With r2SCAN+rVV10, we obtain for ZrAc2Tl2Se6 in C2/m a mean atoms-in-molecules (AIM) basin volume for Tl of 32.6 Å³, a mean atoms-in-molecules (AIM) basin volume for Ac of 25.9 Å³, a mean atoms-in-molecules (AIM) basin volume for Zr of 13.9 Å³ and a mean atoms-in-molecules (AIM) basin volume for Se of 37.6 Å³.